Computed values

In2TeSe (Cm, #8) by PBE+D3(BJ) => enthalpy of formation -0.37 eV/atom
NbSiAs (P4/nmm, #129) by LDA (remark: doubtful: it includes the strain energy of another functional's geometry) => enthalpy of formation -0.69 eV/atom
TaWMo (P3m1, #156) by rev-vdW-DF2 (remark: doubtful: it includes the strain energy of another functional's geometry) => enthalpy of formation -0.09 eV/atom
InGaAlN3 (P3m1, #156) by PBE+D3 (remark: doubtful: it includes the strain energy of another functional's geometry) => enthalpy of formation -0.59 eV/atom
InGaNAs (P3m1, #156) by PET-MAD-S 1.6 (machine-learned potential) => enthalpy of formation -0.22 eV/atom
Pb2GeSiO8 (Pmmm, #47) by PBE (remark: doubtful: it includes the strain energy of another functional's geometry) => enthalpy of formation -1.19 eV/atom
Hf3SSe3Te2 (Cm, #8) by r²SCAN+D3(BJ) => enthalpy of formation -1.42 eV/atom
ZrTiTe3Se, sheet by LDA (remark: doubtful: it includes the strain energy of another functional's geometry) => enthalpy of formation -0.80 eV/atom
Co3Ge2S2 (R-3m) by r2SCAN (remark: doubtful: it includes the strain energy of another functional's geometry) => enthalpy of formation -0.20 eV/atom
La2AlPt3 (R-3m, #166) by PET-OMat-S (machine-learned potential) => enthalpy of formation -1.07 eV/atom
Hf2PtCu (P4/mmm, #123) by r2SCAN => enthalpy of formation -0.59 eV/atom
ZrSSe (P63mc, #186), sheet, 1 ML by PET-OMAD-S (machine-learned potential) (remark: doubtful: it includes the strain energy of another functional's geometry) => enthalpy of formation -1.32 eV/atom
HfTaS2Te2 (P2/m, #10) by optB86b-vdW (remark: doubtful: it includes the strain energy of another functional's geometry) => enthalpy of formation -0.96 eV/atom
Si9Ge3N16 (P1, #1) by PET-OMat-S (machine-learned potential) => enthalpy of formation -0.90 eV/atom
Pd2TeSe3 (P21, #4) by PBEsol => enthalpy of formation -0.30 eV/atom
TaMo2 (Cmcm, #63) by PBEsol => enthalpy of formation -0.16 eV/atom